DFT results

At the PBEsol level, PdSi$_2$ (space group Fm$\bar{3}$m, no. 225) shows a density of states N(E) averaged over approximately E$_F$ ± 0.2 eV of 0.304 states/eV per atom, an average electron speed at the Fermi level of 7.797 10⁵ m/s, an elastic stiffness coefficient c$_{11}$ of 138.5 GPa, an elastic stiffness coefficient c$_{12}$ of 140.9 GPa and an elastic stiffness coefficient c$_{44}$ of 23.35 GPa. At the LDA level, Al$_3$Ir$_2$Y (space group P6/mmm, no. 191) shows a density of states N(E) averaged over approximately E$_F$ ± 0.2 eV of 0.551 states/eV per atom.